Computed values

[r2SCAN+rVV10] KTlMgBr4 in P21/m: V/N = 33 Å³ per atom
[r2SCAN] monoclinic Ag₂Zn₆Al in C2/c: V/N = 16 Å³ per atom